Q: What does DFT-PBEsol give for Zn5Se3Te2 (Imm2) (remark: without LO-TO splitting)?
A: The top optical phonon is 228 cm-1.

Task: estimate the revPBE+U result for a nickel-for-manganese substitution in monoclinic Mg₃MnO₄ (C2/m, #12) (substituted fraction x = 1/6).
Answer: net spin moment of the cell 2.999 μB and largest spin moment on one atom 4.635 μB

Task: estimate the PBEsol+D3(BJ) result for the (110) face of indium(III) antimonide (13.8 Å thick layer).
Answer: computed smallest direct gap 0.467 eV
As measured, bulk InSb (zincblende, F-43m) has a band gap of 0.17 eV (300 K).

Task: estimate the DFT-r2SCAN result for the (112̄0) face of rhombohedral CoRu (R3̄m, #166) (6.4 Å thick layer).
Answer: net moment 1.09 μB/atom

Q: What does TPSS give for the (100) face of orthorhombic InGaAlAs₃ (Imm2, #44) (8.3 Å thick layer) (remark: doubtful: it includes the strain energy of another functional's geometry)?
A: The surface energy is 0.56 J/m2.

Task: estimate the DFT-PBEsol result for a neutral nickel antisite on the cobalt site in rhombohedral CoNi₃Pd₄ (R3̄m, #166) (pure-element reservoirs, 32-atom supercell).
Answer: defect formation energy -0.15 eV

Q: What does HSE06@PBE give for a (110)-oriented film of cadmium selenide (thickness ≈ 9 Å, Te substituted for the outermost Se)?
A: The computed smallest direct gap is 1.858 eV.

Task: estimate the MACE-MPA-0 (machine-learned potential) result for tetragonal Ba₄ZrTiSn₂O₁₂ (I4/mmm, #139).
Answer: volume 14.4 Å³/atom

Q: What does HSE06@PBE give for a freestanding sheet of orthorhombic stannous oxide (Pmn2₁, #31) (1L)?
A: The computed smallest direct gap is 3.612 eV.
Experiment gives bulk SnO (P4/nmm) a smallest direct gap of 2.5 eV.

Task: estimate the DFT (LDA) result for a neutral germanium antisite on the silicon site in rhombohedral ordered Ge₀.₇₅Si₀.₂₅ (R3̄m, #166) (in the silicon-rich limit, using a cell of 72 atoms) (remark: doubtful: it includes the strain energy of another functional's geometry).
Answer: defect formation energy -0.13 eV

Task: estimate the r²SCAN+D3(BJ) result for a freestanding sheet of rhombohedral scandium(III) chloride (R3̄, #148) (number of layers: 2).
Answer: computed smallest direct gap 4.335 eV

Q: What does DFT-r2SCAN give for a neutral phosphorus antisite on the arsenic site (site 2 of 4) in monoclinic ordered GaP₀.₂As₀.₈ (Cm, #8) (simulation box of 30 atoms)?
A: The mean outward shift of the defect site's first shell of neighbours is -0.063 Å and the largest shift of a host atom is 0.066 Å.

Q: What does DFT-PBEsol give for orthorhombic In₄P₂AsSb (Pmm2, #25)?
A: The lattice constant a is 4.300 Å, the lattice constant b is 8.624 Å and the lattice constant c is 6.089 Å.

Task: estimate the DFT-PBE result for the (100) face of monoclinic GeSi₂ (C2/m, #12) (d_slab = 17.7 Å, hydrogen termination).
Answer: electron affinity 3.73 eV

Task: estimate the DFT-PBEsol result for the (10-10) surface of Pt2Si (P-62m) (22.5 Å film).
Answer: density of states within about 0.2 eV of the Fermi level 0.232 states/eV per atom

Q: What does HSE03 give for Au substituting for Pb in Ca3PbF8 (P4/mmm) (1 in 4)?
A: The computed widest gap near the Fermi level is 4.359 eV, the computed gap between filled and empty levels is 0.000 eV, the net spin moment of the cell is 1 μB and the largest spin moment on one atom is 0.651 μB.

Task: estimate the MACE-MPA-0 (machine-learned potential) result for VMoW2O10 (Cm).
Answer: volume 13.9 Å³/atom

Q: What does DFT (LDA) give for the (010) face of monoclinic ordered TiSi₀.₅Ge₀.₅ (C2/m, #12) (5.5 Å thick layer)?
A: The density of states within about 0.2 eV of the Fermi level is 1.033 states/eV per atom.

Q: What does PBE+D3(BJ) give for monoclinic Bi₂S₂Se (P2/m, #10)?
A: The energy of formation is -0.46 eV/atom.

Task: estimate the DFT-PBEsol result for the (010) face of orthorhombic ordered PtGe₀.₅Si₀.₅ (Pmc2₁, #26) (12.0 Å thick layer).
Answer: surface energy 1.95 J/m2

Task: estimate the DFT-PBEsol result for monoclinic Si₃GeSn₂ (Cm, #8).
Answer: density of states within about 0.2 eV of the Fermi level 0.105 states/eV per atom

Q: What does DFT (LDA) give for the (100) face of orthorhombic ordered Ge₀.₅Si₀.₅O₂ (Cmmm, #65) (12.3 Å thick layer) (remark: doubtful: it includes the strain energy of another functional's geometry)?
A: The surface energy is 1.50 J/m2.

Task: estimate the DFT-r2SCAN result for an yttrium-for-barium substitution in cubic barium fluoride (substituted fraction x = 1/8).
Answer: lattice constant a 6.105 Å, mean distance from the doped site to its 8 nearest neighbours 2.321 Å and change in volume per atom -3.912 %

Q: What does PBE+D3(BJ) give for a rhenium-for-molybdenum substitution (next to 2 S and 4 Te) in orthorhombic ordered MoS₁.₅Te₀.₅ (Imm2, #44) (substituted fraction x = 1/8)?
A: The lattice constant a is 3.214 Å, the lattice constant b is 25.33 Å, the lattice constant c is 5.559 Å, the mean distance from the doped site to its 6 nearest neighbours is 2.588 Å and the change in volume per atom is -1.089 %.